Computed values

At the r2SCAN meta-GGA level, TiCrAu10 (Pmmm) (1 + 1 superlattice) shows a mean separation ⟨d⟩ between titanium and its 12 closest neighbors of 2.880 angstrom.